When Ga3AlN4 (Cm) (under uniaxial strain of -1.5% in the [001] direction) is calculated with DFT (PBEsol), the electron effective mass m* is 0.21 m_0.